{"compound": "GaIn₃N₄", "space_group": "Pmn2₁, No. 31", "method": "PET-OMAD-S (machine-learned potential)", "average volume per atom [Å³/atom]": 14.4}
{"compound": "Ag₂GeS₂Te", "space_group": "Cmc2₁, No. 36", "system": "applied [010]–[001] shear of +3%", "method": "PBEsol+D3(BJ)", "E(ε) − E(0) [meV/atom]": 0.895, "shear stress τ [GPa]": 0.397}
{"compound": "CsSnSe3", "space_group": "P-1", "method": "DSH", "theoretical min. direct gap [eV]": 2.866}
{"compound": "Ga₄S₄TeSe", "space_group": "Imm2, No. 44", "method": "PBEsol+SOC", "remark": "doubtful", "average electron effective mass [m0]": 0.44}
{"compound": "TlPbFCl₂", "space_group": "P2₁/m, No. 11", "method": "rVV10", "hole effective mass mh* harmonically averaged over directions [m0]": 1.012, "shear modulus (VRH average) [GPa]": 8.43, "modulus of elasticity (Hill average) [GPa]": 22.49, "Poisson's ratio (Hill)": 0.334}
{"compound": "AgCu", "space_group": "Amm2, No. 38", "method": "r2SCAN+SOC", "remark": "doubtful: it includes the strain energy of another functional's geometry", "ΔEf [eV per atom]": 0.37}
{"compound": "CsVOBr₃Cl", "space_group": "P1, No. 1", "method": "r2SCAN+rVV10", "remark": "doubtful: two programs disagree under rVV10", "hole effective mass mh* harmonically averaged over directions [m0]": 2.773}
{"compound": "Cd₇Se₃Te₄", "space_group": "R3m, No. 160", "method": "DFT-HSE06", "average electron effective mass [m0]": 0.11}